{"compound": "LiC2HO2", "space_group": "P-1, triclinic", "system": "uniaxially strained by +1.5% along [100]", "method": "HISS", "calculated smallest direct gap [eV]": 5.262}
{"compound": "AuCNS", "space_group": "Pnnm", "method": "r2SCAN", "volume [Å³/atom]": 19.4}
{"compound": "potassium aluminum sulfide KAlS2", "space_group": "C2/c, monoclinic", "method": "PBEsol", "mean electron mass [m_e]": 0.33}
{"compound": "Br4 Ga1 I2 Mg1 Tl1", "space_group": "C2, monoclinic", "system": "same cell size and shape as TlMgInI2Br4", "method": "DD-r²SCANH", "calculated band gap [eV]": 3.79}
{"compound": "ZnGa2ZrN4", "space_group": "I-4", "method": "SevenNet-0+D3(BJ) (machine-learned potential)", "lowest optical phonon at the zone centre (negative if imaginary) [cm⁻¹]": 156.6}
{"compound": "BaSrMgMoO6", "space_group": "F-43m", "system": "at 5 GPa", "method": "PBEsol", "lowest optical phonon at the zone centre (negative if imaginary) [cm⁻¹]": -68.05, "mean electronic relative permittivity": 4.972, "long-wavelength refractive index (mean over directions)": 2.230, "birefringence (extraordinary less ordinary index)": 0.000}
{"compound": "SrMgHgN2", "space_group": "I4mm", "method": "HSE12s", "calculated band gap [eV]": 0.99}
{"compound": "Ti3Pd5 intermetallic", "space_group": "P4/mmm, tetragonal", "system": "under biaxial strain of +3% in the (001) plane, other dimensions fixed", "method": "HSE06", "calculated band gap [eV]": 0.00}
{"compound": "sodium bismuth tantalum oxide NaBi2TaO6", "space_group": "R3, rhombohedral", "method": "r2SCAN", "lattice constant a [Å]": 5.821, "lattice constant c [Å]": 14.64, "density [g/cm³]": 8.323, "mean distance to the nearest neighbour [Å]": 2.088, "shortest distance from O to its first shell of neighbours [Å]": 1.917, "longest distance from O to its first shell of neighbours [Å]": 2.363}
{"compound": "ZrNbAl intermetallic", "space_group": "P6_3/mmc, hexagonal", "method": "WC", "calculated band gap [eV]": 0.00}
{"compound": "MgCu4In intermetallic", "space_group": "F-43m, cubic", "method": "HSE06", "calculated band gap [eV]": 0.00}
{"compound": "hafnium zirconium tin selenide HfZrSnSe6", "space_group": "R3, rhombohedral", "method": "revTPSS", "remark": "doubtful: it includes the strain energy of another functional's geometry", "energy of mixing from HfSn2Se6 and HfZr2Se6 in the R-3 structure [meV/atom]": 23.10}
{"compound": "PdGe (palladium monogermanide)", "space_group": "P4/nmm, tetragonal", "method": "r2SCAN", "remark": "doubtful: it includes the strain energy of another functional's geometry", "energy of formation [eV/atom]": -0.35}
{"compound": "titanium tantalum germanide TiTaGe", "space_group": "I4/mmm, tetragonal", "method": "r²SCAN+SOC", "remark": "doubtful: it includes the strain energy of another functional's geometry", "energy of formation [eV/atom]": -0.52}
{"compound": "zinc-blende GaAs", "space_group": "F-43m", "system": "+4.5% shear strain between [001] and [110]", "method": "r2SCAN", "lowest optical phonon at the zone centre (negative if imaginary) [cm⁻¹]": 257.6}
{"compound": "francium copper sulfide FrCuS", "space_group": "Cmcm, orthorhombic", "method": "PBEsol", "calculated band gap [eV]": 1.44}